Computed values

ωB97X-D3(BJ) gives the vapor-phase conversion of VOCl3 and SiH2Cl2 into VH(O)Cl2 and SiHCl3 by exchange of ligands a r(V–Cl) of the reacting bond in the first reactant of 2.12 Å, a BO_Mayer(V–Cl) of the reacting bond in reactant 1 of 1.12, a Hirshfeld charge of V in the first reactant of 0.45 e, an internuclear distance of the reacting Si–H bond in the second reactant of 1.47 Å, a Si-H Mayer BO (reacting bond, reactant 2) of 0.94 and a net atomic charge of Si in the second reactant from Hirshfeld analysis of 0.35 e.